Computed values

| formula | symmetry | theory | result |
|---|---|---|---|
| AgAl₂OCl₅ | Pbca, #61 | r2SCAN | per-atom electron population of the occupied Ag(4d) states 9.9; occupied Ag 4d band centre relative to the VBM -1.38 eV; per-atom electron population of the occupied Al(3p) states 0.8; occupied Al 3p band centre relative to the VBM -3.76 eV; per-atom electron population of the occupied O(2p) states 5.2; occupied O 2p band centre relative to the VBM -4.54 eV |
| niobium nickel phosphide (NbNiP₂) | P6₃/mmc, #194 | r2SCAN | reflectivity (450 nm) 37 %; reflectivity (550 nm) 50 %; reflectivity (633 nm) 47 %; reflectivity (650 nm) 47 % |
| bismuth iron tin oxide (BiFe₂SnO₆) | P1, #1 | r2SCAN+U | modulus of elasticity in shear 56.8 GPa; modulus of elasticity 151 GPa; Poisson's ratio 0.33; theoretical density 7.23 g cm⁻³; incompressibility K 145 GPa; elastic anisotropy (universal index) 0.33 |
| yttrium bismuth phosphide (Y₃BiP₂) | P3̄m1, #164 | r2SCAN+rVV10 | average Bader charge of Y 1.79 e; average Bader charge of Bi -1.52 e; average Bader charge of P -1.92 e |
| chromium antimonate | I4̄m2, #119 | r2SCAN+U | compression modulus 166 GPa |
| LiBa2GaS4 | P21/m | r2SCAN+rVV10 | elastic stiffness constant C11 89.8 GPa; elastic stiffness constant C12 28.2 GPa; elastic stiffness constant C13 35.8 GPa; elastic stiffness constant C22 76.0 GPa; elastic stiffness constant C23 21.4 GPa; elastic stiffness constant C33 93.9 GPa |
| barium iridium silicide (Ba₂IrSi) | R3m, #160 | r2SCAN+rVV10 | ωp 3.03 eV; square root of the mean-square Fermi velocity 3.82 ×10⁵ m/s; ρ·λ 22.2 ×10⁻¹⁶ Ω m²; min. plasma freq. 1.12 eV; maximum plasma frequency 3.62 eV; resistivity scaling figure of merit ρλ for the best axis 15.6 ×10⁻¹⁶ Ω m² |
| Ti-Pd-Zn compound TiPdZn₆ | Amm2, #38 | r2SCAN | shortest Zn–Zn distance 2.61 Å; closest Pd–Zn contact distance 2.68 Å; closest Ti–Zn contact distance 2.68 Å |
| TeSe₂ | P2₁/c, #14 | r2SCAN+rVV10 shifted to the HSE06 gap | n (λ = 589 nm, E nearly ⊥ bc) 4.00; RI at 589 nm (along b) 4.72; 589 nm refractive index for polarization 3° off the c-axis 4.82 |
| ThPaSbN₂ | I4mm, #107 | r2SCAN | mean Bader basin volume V_Bader of Th 20.4 Å3; mean Bader basin volume V_Bader of Pa 18.9 Å3; mean Bader basin volume V_Bader of Sb 36.6 Å3; mean Bader basin volume V_Bader of N 12.7 Å3 |
| Y-Pd-Zn compound Y₃PdZn₈ | R3m, #160 | r2SCAN | atomic volume 17.6 Å³/atom |
| Na3InU3Se8 | R-3m | r2SCAN+rVV10 | magnetisation μ0M 0.22 T; spin polarization at the Fermi level 82 % |
| YbV(AsO₄)₂ | C2/m, #12 | r2SCAN+U | average Bader charge of Yb 2.17 e; average Bader charge of V 2.09 e; average Bader charge of As 2.85 e; average Bader charge of O -1.24 e |
| zirconium vanadium phosphide (ZrVP) | P4/nmm, #129 | r2SCAN | compression modulus 183 GPa |
| Sc-Ga compound ScGa₂ | P6/mmm, #191 | r2SCAN | ωp 4.95 eV; square root of the mean-square Fermi velocity 6.71 ×10⁵ m/s; ρ·λ 14.2 ×10⁻¹⁶ Ω m²; min. plasma freq. 4.43 eV; maximum plasma frequency 5.85 eV; resistivity scaling figure of merit ρλ for the best axis 11.2 ×10⁻¹⁶ Ω m² |
| La-Mg-Ga compound LaMg₂Ga₆ | P6/mmm, #191 | r2SCAN | L* 80; CIELAB a* 0.00; b* (CIELAB color) -3; colour coordinate C* (CIELAB) 3 |
| barium yttrium boride (BaYB₁₂) | Fm3̄m, #225 | r2SCAN | L* 53; CIELAB a* -6; b* (CIELAB color) -10; colour coordinate C* (CIELAB) 12 |
| rubidium lanthanum yttrium sulfide (Rb₂LaYS₄) | P2/m, #10 | r2SCAN+rVV10 | average electron effective mass 0.65 m_0 |
| Nb-Cr-Ir compound Nb₂Cr₃Ir | P6₃/mmc, #194 | r2SCAN | total DOS at the Fermi energy calculated with SOC 0.83 per eV per atom; cohesive energy Ec including the spin-orbit interaction 5.04 eV/atom |
| thallium iron tin chloride (Tl₂FeSnCl₆) | P1̄, #2 | r2SCAN+U+rVV10 | per-atom electron population of the occupied Tl(6s) states 2.0; occupied Tl 6s band centre relative to the VBM -3.90 eV; per-atom electron population of the occupied Tl(6p) states 0.7; per-atom electron population of the occupied Fe(3d) states 6.2; occupied Fe 3d band centre relative to the VBM -3.81 eV; per-atom electron population of the occupied Sn(5s) states 1.9 |
| LiBC2O4F2·2H2O | P21/c | HSE06 | calculated electronic band gap 5.14 eV |
| Ca2Au7Sn2 | C2/m | r2SCAN | total DOS at the Fermi energy calculated with SOC 0.39 per eV per atom |
| LiMo₂O₅(AsO₄) | Pmmn, #59 | r2SCAN | elastic stiffness constant C44 24.1 GPa; elastic stiffness constant C55 8.6 GPa; elastic stiffness constant C66 18.2 GPa |
| LuYO2(O2) | Cm | r2SCAN + spin-orbit coupling | spin splitting of the valence band 28 meV; valence-band linear Rashba/Dresselhaus spin-splitting coefficient 0.11 eV Å; spin-orbit-induced spin splitting in the conduction band 6 meV |
| Mn-Co-Ga compound Mn₃Co₄Ga | I4/mmm, #139 | r2SCAN | per-atom electron population of the occupied Ga(4p) states 2.8; centroid of the occupied Ga 4p PDOS (EF = 0) -3.66 eV |
| C₁₈H₁₂Br₂N₂Pd | P1̄, #2 | r2SCAN+rVV10 shifted to the HSE06 gap | zero-frequency electronic refractive index 2.07; optical permittivity ε_opt 4.27; 589 nm refractive index 2.25; Δn (long-wavelength limit) 0.653; 589 nm birefringence 0.842; energy at which direct absorption first reaches 1 per micrometre 2.55 eV |
| C₁₆H₈Cl₃Cu₂N₄S₄Se₄ | P1̄, #2 | r2SCAN+rVV10 | L* 50; CIELAB a* 2; b* (CIELAB color) 11; colour coordinate C* (CIELAB) 11 |
| HfH₂Se | R3m, #160 | r2SCAN | ab-plane hole mass 0.45 m_0; m*h,∥c 1.5 m_0 |
| Rb₂PaI₅Cl | I4mm, #107 | HSE06 | calculated smallest valence-to-conduction band separation at the same k-point 3.24 eV |
| Ac2P3N7 | C2/c | r2SCAN | average electron effective mass 1.00 m_0 |
| ytterbium cobalt hydride (YbCoH₄) | Cmcm, #63 | r2SCAN | magnitude of the Yb spin magnetic moment with spin-orbit coupling 0.25 Bohr magnetons; magnitude of the Co spin magnetic moment with spin-orbit coupling 1.07 Bohr magnetons; total spin moment (SOC included) 1.11 μB per formula unit |
| Ta-Nb-Rh compound TaNb₂Rh | P4₂/mmc, #131 | r2SCAN | reflectivity (450 nm) 66 %; reflectivity (550 nm) 66 %; reflectivity (633 nm) 65 %; reflectivity (650 nm) 66 % |